{"compound": "NaPtGe", "space_group": "I-42m", "method": "r2SCAN meta-GGA", "ρ [g cm⁻³]": 8.18, "atomization energy per atom [eV atom⁻¹]": 4.04, "total DOS at the Fermi energy [per eV per atom]": 0.29}
{"compound": "copper(I) perrhenate (CuReO4)", "space_group": "Cc", "method": "r2SCAN meta-GGA", "ρ [g cm⁻³]": 5.13, "E_compound − E_competing phases [meV per atom]": 26, "atomization energy per atom [eV atom⁻¹]": 5.21, "observed": "CuReO4 (phase not stated): density = 5.7 g/cm³"}
{"compound": "Ca3Ni7Cu2", "space_group": "R-3m", "method": "r2SCAN meta-GGA", "ρ [g cm⁻³]": 6.34, "E_compound − E_competing phases [meV per atom]": -2, "atomization energy per atom [eV atom⁻¹]": 4.00, "total DOS at the Fermi energy [per eV per atom]": 0.70}
{"compound": "CdZrO3", "space_group": "Pnma", "method": "r2SCAN meta-GGA", "ρ [g cm⁻³]": 6.62, "E_compound − E_competing phases [meV per atom]": 39, "atomization energy per atom [eV atom⁻¹]": 5.77}
{"compound": "KMnO2", "space_group": "P21/m", "method": "r2SCAN+U+rVV10", "ρ [g cm⁻³]": 3.99, "E_compound − E_competing phases [meV per atom]": 7}
{"compound": "NaAgCO3", "space_group": "C2/m", "method": "r2SCAN meta-GGA", "ρ [g cm⁻³]": 4.29, "atomization energy per atom [eV atom⁻¹]": 4.71}
{"compound": "ThNiIn", "space_group": "P-62m", "method": "r2SCAN meta-GGA", "ρ [g cm⁻³]": 10.48, "E_compound − E_competing phases [meV per atom]": -32, "atomization energy per atom [eV atom⁻¹]": 4.85, "total DOS at the Fermi energy [per eV per atom]": 0.51}
{"compound": "Ni2MnGe", "space_group": "I4/mmm", "method": "r2SCAN meta-GGA", "ρ [g cm⁻³]": 8.43, "E_compound − E_competing phases [meV per atom]": 11, "atomization energy per atom [eV atom⁻¹]": 4.40, "total DOS at the Fermi energy [per eV per atom]": 0.39}